DFT results

Calculations on Y2Rh2Ga [C2/c, No. 15] with r2SCAN meta-GGA yield a CIE 1976 lightness of 77, an a* of 0.00, a CIELAB b* of 1 and a colour coordinate C* (CIELAB) of 1.
Calculations on BaMgAgAl2 [Imm2] with r2SCAN meta-GGA yield a CIE 1976 lightness of 81, an a* of -2, a CIELAB b* of 4 and a colour coordinate C* (CIELAB) of 5.
Calculations on Co3NiAlGe3 [R3, No. 146] with r2SCAN meta-GGA yield a CIE 1976 lightness of 75, an a* of 2, a CIELAB b* of 9 and a colour coordinate C* (CIELAB) of 9.
Calculations on PrSn3 [Pm-3m, No. 221] with r2SCAN meta-GGA yield a CIE 1976 lightness of 88, an a* of 1, a CIELAB b* of 2 and a colour coordinate C* (CIELAB) of 2.
With r2SCAN meta-GGA, we obtain for Ba2PdCu2 [C2/m, No. 12] a CIE 1976 lightness of 72, an a* of 3, a CIELAB b* of 1 and a colour coordinate C* (CIELAB) of 4.
Calculations on CaMgAg4 [F-43m, No. 216] with r2SCAN meta-GGA yield a CIE 1976 lightness of 91, an a* of -4, a CIELAB b* of 16 and a colour coordinate C* (CIELAB) of 17.
Calculations on Ti2WAu [P4/mmm, No. 123] with r2SCAN meta-GGA yield a CIE 1976 lightness of 81, an a* of -2, a CIELAB b* of 4 and a colour coordinate C* (CIELAB) of 5.
With r2SCAN meta-GGA, we obtain for YbAu [Pnma, No. 62] a CIE 1976 lightness of 82, an a* of 1, a CIELAB b* of 12 and a colour coordinate C* (CIELAB) of 12.